Simulation summary

According to transition-state theory on PBE0-D3(BJ), the gas-phase reaction Ta(nBu)Cl4 → TaHCl4 + C4H8 (C4H8: 1-butene) (remark: not checked against measurements; the saddle lies below the separated products) has a log10 of the high-pressure rate constant in s⁻¹ (200 °C) of 2.3, a log10 of the high-pressure rate constant in s⁻¹ (300 °C) of 4.2 and a log10 of the high-pressure rate constant in s⁻¹ (400 °C) of 5.6.
According to HSE06 on r2SCAN geometries, a Zn atom (bonded to 4 O; 3.29 Å from the defect) at an O vacancy holding two H (charge +2; as one H on metal and a hydroxyl; the missing O was bonded to 1 Ga and 2 Zn; nearest metals Ga at 2.1 Å, Zn at 2.2 Å, Zn at 2.5 Å, Zn at 3.3 Å and Ga at 3.9 Å) in amorphous InGaZnO4 with a low mass density of 5.53 g cm⁻³ (remark: such values missed their lab check; a learned potential made the glass) has a quadrupole coupling C_Q of ⁶⁷Zn of 29.6 MHz.
At the CCSD(T)//ωB97X-D3(BJ) level, the gas-phase dissociative ionization e⁻ + TiEt → Ti⁺ + C2H5 + 2 e⁻ (remark: not checked against measurements) shows a thermochemical threshold energy at 0 K of 8.85 eV.
According to HSE06 on r2SCAN+rVV10 geometries, a freestanding (100)-oriented rutile SnO2 (P42/mnm) film 3 cation layers thick (adsorbate-free) (remark: not checked against measurements) has a surface energy (mean of both faces) of 1.3 J/m², an energy relative to the bulk rutile (P42/mnm) phase of 838.0 meV per cation and a magnitude of the difference between its faces' vacuum levels of 0.00 eV.
According to LAK on r2SCAN geometries, Ge-substituted β-Ga2O3 (C2/m, Ge on Ga sites, Ge/(Ge+Ga) = 4.17 at.%, 1.6×10²¹ cm⁻³) (neutral impurity under periodic boundary conditions, site surrounded by 4 O, site-symmetry group m (C_s), cell held at the undoped r2SCAN lattice, without spin-orbit coupling) (remark: the same calculation in HSE06 missed its lab check; another form is close in energy, and other methods may prefer it) has a rise of the absorption edge (undoped host with as many electrons in rigid bands) of 1.350 eV, an optical effective mass (undoped host with as many electrons in rigid bands) of 0.483 m_e and a unscreened plasma energy (undoped host with as many electrons in rigid bands) of 2.13 eV.
According to r2SCAN+rVV10//rev-vdW-DF2, an adlayer of Me-amd on Co(0001) (1.33 nm² cell, Me-amd: N,N'-dimethylacetamidinate) (remark: not checked against measurements; its magnetic state may differ from rev-vdW-DF2's) has a mean formation energy per adsorbate (2.3 per nm², against CH4(g), NH3(g) and H2(g)) of 3.60 eV, a mean formation energy per adsorbate (3.0 per nm², against CH4(g), NH3(g) and H2(g)) of 3.66 eV and a mean formation energy per adsorbate (3.8 per nm², against CH4(g), NH3(g) and H2(g)) of 3.92 eV.
According to r2SCAN+rVV10, bare Cu(100) following hydrogen adsorption, 7.9 × 10¹⁴ cm⁻² H added (periodic surface cell, 1.01 nm² in area) (remark: a rebuilt layer, which a real surface needn't reach) has a mean Bader charge before the modification (surface Cu bonded to 2 H of the added atoms) of -0.02 e, a mean Bader charge after the modification (surface Cu bonded to 2 H of the added atoms) of 0.21 e, a mean length of the intact back bonds to Cu before the modification (surface Cu bonded to 2 H of the added atoms) of 2.501 Å and a mean length of the intact back bonds to Cu after the modification (surface Cu bonded to 2 H of the added atoms) of 2.566 Å.
At the B2GP-PLYP-D3(BJ)//ωB97X-D3(BJ) level, the process HfHCl3(g) + e⁻ → HfCl3(g) + H⁺(g) + 2e⁻ (remark: not checked against measurements) shows a thermochemical threshold energy at 0 K of 16.77 eV.